Formula & Case & Method & Remark & C_Q (e²qQ/h) of ⁷¹Ga [MHz] & EFG asymmetry parameter η \\
\hline
amorphous InGaZnO4 with a low mass density of 5.53 g cm⁻³ & Ga atom (bonded to 4 O; 2.71 Å from the defect) at an O vacancy holding two H (charge +2; as one H on metal and a hydroxyl; the missing O was bonded to 1 In, 1 Ga and 1 Zn; nearest metals Zn at 1.9 Å, In at 2.1 Å, Ga at 2.7 Å, Zn at 3.4 Å and Zn at 3.4 Å) & r2SCAN & such values missed their lab check; a learned potential made the glass & 21.3 & 0.68 \\